{"compound": "RbAu(110) with a Te₃SeO₈(001) overlayer", "method": "r²SCAN+rVV10", "work of interfacial separation [J/m2]": 0.333, "minimum atom–atom distance between film and substrate [angstrom]": 2.88, "interface dipole Δ [eV]": 0.532}
{"compound": "BaSe₃(100) deposited on InAs(111)A", "method": "r²SCAN+rVV10 with HSE06 band edges", "valence band offset ΔE_v (positive if lower in InAs) [eV]": -0.291, "conduction band offset ΔE_c (positive if lower in InAs) [eV]": 1.28}
{"compound": "PbTe(110) deposited on Si₃Ge(112) [diamond structure (110)]", "method": "r²SCAN+rVV10 with HSE06 band edges", "valence band offset ΔE_v (positive if lower in Si₃Ge) [eV]": -0.165, "conduction band offset ΔE_c (positive if lower in Si₃Ge) [eV]": -0.605}
{"compound": "Pnnm Bi2O2S(110) on R-3m Bi2GeTe4(0001)", "method": "r²SCAN+rVV10 with HSE06 band edges", "valence band offset ΔE_v (positive if lower in Bi₂GeTe₄) [eV]": -0.0536, "conduction band offset ΔE_c (positive if lower in Bi₂GeTe₄) [eV]": 0.940}
{"compound": "Li₂O(111) deposited on hexagonal MoTe₂(0001), fit 2", "method": "r²SCAN+rVV10 with HSE06 band edges", "valence band offset ΔE_v (positive if lower in MoTe₂) [eV]": -0.0511, "conduction band offset ΔE_c (positive if lower in MoTe₂) [eV]": 5.41}
{"compound": "Fm-3m NdSe(100) on P-62m SrAs(10-10)", "method": "r²SCAN+rVV10", "remark": "this method failed a lab check: work of separation", "work of interfacial separation [J/m2]": 0.988}
{"compound": "Li₃NbO₄(100) deposited on Ba₃TiS₅(001)", "method": "r²SCAN+rVV10 with HSE06 band edges", "valence band offset ΔE_v (positive if lower in Ba₃TiS₅) [eV]": -3.03, "conduction band offset ΔE_c (positive if lower in Ba₃TiS₅) [eV]": 0.248}
{"compound": "BeO(10-10) with a CuGaO₂(11-20) overlayer", "method": "r²SCAN+rVV10", "work of interfacial separation [J/m2]": 0.822, "minimum atom–atom distance between film and substrate [angstrom]": 1.69, "interface dipole Δ [eV]": 0.179}
{"compound": "Na₂S₅(001) with a Nb₃Au(100) overlayer", "method": "r²SCAN+rVV10", "remark": "this method failed a lab check: work of separation", "work of interfacial separation [J/m2]": 3.79}
{"compound": "InP(110) deposited on Ca₂PI(10-14)", "method": "r²SCAN+rVV10 with HSE06 band edges", "valence band offset ΔE_v (positive if lower in Ca₂PI) [eV]": 0.364, "conduction band offset ΔE_c (positive if lower in Ca₂PI) [eV]": -0.579}
{"compound": "KInTe₂(100) with a TlInTe₂(100) overlayer", "method": "r²SCAN+rVV10", "work of interfacial separation [J/m2]": 0.617, "minimum atom–atom distance between film and substrate [angstrom]": 3.59, "interface dipole Δ [eV]": 0.359}
{"compound": "Fm-3m BaTe(100) on Pm-3m Rb3AuO(100)", "method": "r²SCAN+rVV10 with HSE06 band edges", "valence band offset ΔE_v (positive if lower in Rb₃AuO) [eV]": 0.474, "conduction band offset ΔE_c (positive if lower in Rb₃AuO) [eV]": 1.55}